## CuCdAlS3 in Cm, (010)-oriented surface, 5.7 Å thick layer
vdW-DF2 results
computed smallest direct gap: 1.522 eV

## ZrCuGa in F-43m, V_Zr× defect, relative to the pure elements, supercell of 48 atoms
r2SCAN+SOC results
formation energy: 4.3 eV

## Pt3NiSe8 in R-3m
GFN1-xTB (tight binding) results
density of states within about 0.4 eV of the Fermi level: 0.515 states/eV per atom

## Ti3NbN4 in Pm-3m, vanadium-for-Nb substitution, site fraction 1/4
r2SCAN+D3(BJ) results
density of states within about 0.4 eV of the Fermi level: 0.456 states/eV per atom

## ScSbSe3 in Cm
r2SCAN+D3(BJ)-ATM results
volume: 26 Å³ per atom

## Ba3SiO5 in I4/mcm, Li substituting for Si, 1 in 4
r2SCAN results
lattice constant a: 7.222 Å
lattice constant c: 11.59 Å
mean distance from the doped site to its 4 nearest neighbours: 1.859 Å
change in volume per atom: 0.619 %

## Os2B3 in P63/mmc
PBEsol results
formation energy: -0.3 eV per atom

## HfIr5Al4 in P4/mmm
PBEsol results
formation energy: -0.9 eV per atom

## LaAgO in P4/nmm, (100)-oriented surface, 8.0 Å thick layer
HSE06 results
computed band gap: 0.1 eV

## Ta3Ge2 in P4/mbm
r2SCAN+SOC results
formation energy: -0.3 eV per atom

## Na3Ba3As2Bi in P-62m
PET-OMat-S (machine-learned potential) results
shear modulus (Hill average): 19.42 GPa
Young's modulus (Hill average): 47.17 GPa
elastic constant C11: 47.89 GPa
elastic constant C12: 13.49 GPa
elastic constant C13: 16.69 GPa
elastic constant C33: 60.53 GPa

## MoWVSnS8 in Cm
MACE-MPA-0 (machine-learned potential) results
remark: doubtful: it includes the strain energy of another functional's geometry
energy of mixing from W2VSnS8 and Mo2VSnS8 in the Imm2 structure: 1.099 meV/atom